Crystal  Case  Theory  Remark  net dipole moment [D]
gaseous Sb(NH2)  name: amidoantimony  ωB97M-V without VV10//ωB97X-D3(BJ)  a ground state's spin is unsure  1.01